r2SCAN + Landauer transport predicts that the C11b MoSi2 grain boundary (asymmetric, 83°, planes (1 0 -1)/(-3 3 -2)) (remark: this method missed its lab check on pure metals' clean boundaries; sensitive to the cell, as the crystal has few channels) has a RA product of 36.6 fΩ m², a mean electron reflection probability for incidence from the (1 0 -1) grain of 82.3 %, a mean electron reflection probability for incidence from the (-3 3 -2) grain of 81.1 % and a G/A (Landauer) of 0.02231 ×10¹⁵ S/m².
PBEsol + Landauer transport predicts that the non-symmetric 60° GB on (-3 3 -4)_1/(0 3 -1)_2 in the θ phase of CuAl2 (remark: the same calculation in r2SCAN missed its lab check on pure metals' clean boundaries) has a RA product of 0.480 fΩ m², a mean electron reflection probability for incidence from the (-3 3 -4) grain of 33.9 %, a mean electron reflection probability for incidence from the (0 3 -1) grain of 30.9 % and a G/A (Landauer) of 0.6749 ×10¹⁵ S/m².